First-principles data

| crystal | case | method | remark | result |
|---|---|---|---|---|
| MgF2 (110) | ligand transfer F* + AlCl(CH3)2 → Cl* + AlF(CH3)2, which hands Cl to a top Mg atom (originally bonded to 5 F), 1.58 nm² slab cell | RPBE//r2SCAN+rVV10 | not checked against measurements | adsorption energy of the unreacted molecule (negative = exothermic) -0.87 eV |
| GaN(0001) with 75 % F coverage relative to top-layer Ga | ligand transfer F* + TiCl4 → Cl* + TiFCl3, which hands Cl to a top Ga atom (originally bonded to 3 N and 3 F), 1.40 nm² slab cell | rev-vdW-DF2//r2SCAN+rVV10 | not checked against measurements; other bonds change too; the polar slab has an unscreened field | adsorption energy of the unreacted molecule (negative = exothermic) -2.02 eV; ΔEr from isolated reactants to desorbed products -0.58 eV; energy change from the separated reactants to the products as adsorbed, desorption not included -1.69 eV; energy to desorb the gaseous product 1.11 eV |
| H/Si(100)-(2×1) with one H at each end of every dimer | reaction Si-H* + W(NtBu)2(NMe2)2 → Si-NMe2* + WH(NtBu)2(NMe2) (ligand's swap with surface hydrogen), A_cell = 1.18 nm² | HSE06-D3(BJ)//r2SCAN+rVV10 | not checked against measurements | energy of adsorption of the unreacted species (exothermic taken as negative) -0.94 eV; ΔE from infinitely separated reactants to infinitely separated products 0.06 eV; net energy change for adsorption plus surface reaction, starting from separated reactants and excluding product desorption -0.71 eV; energy of desorption of the volatile reaction product 0.77 eV |
| LiF (100) | ligand transfer F* + TaCl5 → Cl* + TaFCl4, which hands Cl to a top Li atom (originally bonded to 5 F), 1.18 nm² slab cell | r2SCAN+rVV10 | not checked against measurements | adsorption energy of the unreacted molecule (negative = exothermic) -1.40 eV; ΔEr from isolated reactants to desorbed products -0.02 eV; energy change from the separated reactants to the products as adsorbed, desorption not included -1.19 eV; energy to desorb the gaseous product 1.18 eV |